formula	space group	system	method	remark	result
Hf3Nb2WN6	Cmmm	-	r2SCAN	-	density of states within about 0.4 eV of the Fermi level 0.425 states/eV per atom
intermetallic TiNiAl	Amm2	+1% uniaxial strain along [010]	LDA	-	density of states within about 0.4 eV of the Fermi level 1.005 states/eV per atom; spin polarisation near the Fermi level 5.12 %; largest spin moment on one atom 0.329 μB; energy relative to the unstrained cell 0.950 meV/atom; uniaxial stress, positive in tension 2.502 GPa
tungsten molybdenum chromium nitride W3Mo2CrN6	C2/m	-1.2% biaxial strain in the (001) plane	r2SCAN+rVV10	-	density of states within about 0.4 eV of the Fermi level 0.493 states/eV per atom; spin polarisation near the Fermi level 4.92 %; largest spin moment on one atom 0.358 μB
lacunar spinel AlMo4S8	F-43m	-1.5% biaxial strain in the (001) plane	PBEsol	doubtful: the average over energy may be far from the value at the Fermi level itself, and can even change the other way	density of states within about 0.4 eV of the Fermi level 0.367 states/eV per atom
NbSiC2	P3m1	+2.4% uniaxial strain along [0001], other dimensions held	MS2	-	density of states within about 0.4 eV of the Fermi level 0.216 states/eV per atom
cobalt platinum nickel silicide Co3PtNi4Si4	Pm	+1.2% shear strain between [010] and [100]	vdW-DF	doubtful	density of states within about 0.4 eV of the Fermi level 0.619 states/eV per atom
Ru2Y2GeSi	Pmn2_1	+0.5% uniaxial strain along [100]	PBE	-	density of states within about 0.4 eV of the Fermi level 0.673 states/eV per atom; energy relative to the unstrained cell 0.122 meV/atom; uniaxial stress, positive in tension 0.421 GPa
MoO2	Fd-3m	-	SCAN	-	density of states within about 0.4 eV of the Fermi level 0.621 states/eV per atom
zirconium tungsten aluminum carbide Zr3W3Al2C4	P-3m1	on the lattice of Ti3W3Al2C4	PBE	-	density of states within about 0.4 eV of the Fermi level 0.313 states/eV per atom
CrTaC2	R-3m	no spin	PBEsol	doubtful	density of states within about 0.4 eV of the Fermi level 0.741 states/eV per atom
tungsten titanium vanadium oxide W2TiVO8	Pmmm	+3.6% shear strain between [010] and [001]	r2SCAN	-	density of states within about 0.4 eV of the Fermi level 0.623 states/eV per atom; energy relative to the unstrained cell 6.565 meV/atom
cobalt nickel oxide CoNiO2	P2/m	-1.2% biaxial strain in the (001) plane	LDA	doubtful	density of states within about 0.4 eV of the Fermi level 0.970 states/eV per atom
Mo2Nb2Se5Te3	Pm	-0.8% uniaxial strain along [001]	LDA	-	density of states within about 0.4 eV of the Fermi level 0.429 states/eV per atom
intermetallic Cu4GaAl7	R3m	-	r2SCAN	-	density of states within about 0.4 eV of the Fermi level 0.265 states/eV per atom
intermetallic MnFe2Ni9	P4/mmm	+2.25% biaxial strain in the (001) plane, other dimensions held	PBEsol	-	density of states within about 0.4 eV of the Fermi level 0.856 states/eV per atom; spin polarisation near the Fermi level -38.77 %; largest spin moment on one atom 3.330 μB; energy relative to the unstrained cell 14.79 meV/atom; mean in-plane stress, positive in tension 9.335 GPa
AlB5Sb6	P-6m2	-	r2SCAN+D4	doubtful	density of states within about 0.4 eV of the Fermi level 0.285 states/eV per atom